First-principles data

At the r²SCAN+rVV10 level, C3Nb2Zr2 (C2/m) shows a mean interband contribution to Im ε between 800 and 2500 nm of 26.5, a spectrally averaged (700–1350 nm) volume-normalised absorption of a small nanosphere in water of 5.6 μm² per μm³ and a spectrally averaged (400–700 nm) volume-normalised absorption of a small nanosphere in water of 13.3 μm² per μm³.